Calculated properties

Q: What does PBEsol give for orthorhombic Mg<sub>6</sub>SiSnGe (#44) (remark: doubtful: it includes the strain energy of another functional's geometry)?
A: The ΔE<sub>mix</sub> vs. Immm Mg<sub>6</sub>SiGe<sub>2</sub> and Immm Mg<sub>6</sub>SiSn<sub>2</sub> is 6.349 meV atom⁻¹.

Task: estimate the PET-OMat-S (machine-learned potential) result for a neutral yttrium-site vacancy in L12 YPt<sub>3</sub> (#221) (32-atom supercell, Pt-rich conditions).
Answer: ΔE<sub>f</sub> 1.38 eV

Task: estimate the r2SCAN result for Hf5CP4 (I4/m).
Answer: density of electronic states g(E) within roughly 0.4 eV on either side of the Fermi level 0.324 states/eV per atom

Q: What does PBEsol give for tetragonal Ru<sub>2</sub>Fe<sub>2</sub>PdNi<sub>3</sub> (#99) (remark: doubtful: it includes the strain energy of another functional's geometry)?
A: The formation enthalpy is 0.12 eV atom⁻¹.

Q: What does r2SCAN give for the (110) surface of ScAlN2 (P4/mmm) (4.3 Å film)?
A: The E<sub>surf</sub> is 1.20 J/m².

Task: estimate the PBE result for costibite cobalt antimony sulfide(100) (slab thickness = 9.0 Å).
Answer: electron work function 4.81 eV

Q: What does PET-OMat-S (machine-learned potential) give for trigonal AuCu<sub>2</sub>(11-20) (#164) (slab thickness = 4.2 Å)?
A: The E<sub>surf</sub> is 1.25 J/m².

Task: estimate the PBE result for the (10-10) surface of ZrTa2C3 (P-3m1) (11.1 Å film).
Answer: E<sub>surf</sub> 3.54 J/m²

Q: What does PBEsol give for O3-type sodium chromium disulfide(11-20) (slab thickness = 5.3 Å)?
A: The electron work function is 3.82 eV.

Task: estimate the PBEsol result for hexagonal LaZn<sub>5</sub> (#191).
Answer: calculated energy band gap 0.00 eV

Q: What does PBEsol give for rhombohedral Ta<sub>2</sub>CS(11-20) (#166) (slab thickness = 4.9 Å)?
A: The electron work function is 3.99 eV.

Q: What does r2SCAN+D3(BJ) give for monoclinic Ga<sub>3</sub>Al<sub>3</sub>P<sub>2</sub>As<sub>4</sub> (#8) (remark: doubtful: it includes the strain energy of another functional's geometry)?
A: The formation enthalpy is -0.54 eV atom⁻¹.

Q: What does PBE give for B2 iron rhodium(110) (slab thickness = 8.5 Å)?
A: The density of electronic states g(E) within roughly 0.2 eV on either side of the Fermi level is 0.862 states/eV per atom, the spin polarization around the Fermi energy is -62.76 % and the maximum site-projected spin moment is 3.212 μ_B.

Q: What does MACE-MPA-0 (machine-learned potential) give for Cu substituting for Pd in Mg2Pd3O8 (P63mc) (1 in 6)?
A: The ΔE<sub>sub</sub> is 0.17 eV.

Q: What does PBEsol give for triclinic PdPt<sub>3</sub>Al<sub>3</sub>Ge (#1)?
A: The density ρ is 12.03 g/cm3, the average nearest-neighbor distance is 2.588 angstrom, the lattice constant a is 4.874 angstrom, the unit-cell edge length b is 4.888 angstrom, the unit-cell parameter c is 4.896 angstrom and the average distance from Pd to its 7 nearest neighbors is 2.615 angstrom.

Task: estimate the optB88-vdW result for a scandium-for-molybdenum substitution (site 2 of 3) in orthorhombic ordered W<sub>0.25</sub>Mo<sub>0.75</sub>S<sub>2</sub> (#25) (substituted fraction x = 1/6).
Answer: maximum site-projected spin moment 0.196 μ_B